Simulation summary

We ran DFT (PBEsol) on the (11-20) surface of CdZnSe2 (P3m1) (8.3 Å film) and found that its ionization potential is 5.83 eV.